Within PBEsol on HSE06 geometries, an O vacancy with added F (charge +1; 2.6 Å into the amorphous In3GaZn2O8 from the interface; nearest its centre are F at 0.0 Å, In at 2.1 Å and In at 2.4 Å) in a stack of amorphous Al2O3 on amorphous In3GaZn2O8 (remark: atoms' shifts narrowly missed their lab check; one small model of the interface) is found to have an initial-state O 1s binding-energy shift caused by the defect (mean over 2 atoms 3.3 Å from the defect's centre, the higher in value of 2 sorts there) of 0.34 eV and an initial-state O 1s binding-energy shift caused by the defect (one atom 3.6 Å from the defect's centre) of 0.29 eV.